DFT results

At the r²SCAN+rVV10 level, a short-circuited W(110)/Hf0.5Zr0.5O2(001)/W(110) capacitor with a polar Pca2_1 film (8 cation planes thick, ordered alloy, bcc W strained to fit the film, abrupt single-domain model, polarization counted from cubic fluorite, with Ti in place of all the outermost cations at its top interface, polarized away from the top interface, at the interface that the polarization points away from) (remark: not checked against measurements; the film reconstructed here) shows an interfacial O–W contact density (O in the film, W in the electrode) of 20.2 per nm², a closest O(film)···W(electrode) contact of 2.02 Å, an average O(film)–W(electrode) contact distance of 2.14 Å, an interfacial Ti–W contact density (Ti in the film, W in the electrode) of 21.5 per nm², a closest Ti(film)···W(electrode) contact of 2.84 Å and an average Ti(film)–W(electrode) contact distance of 3.28 Å.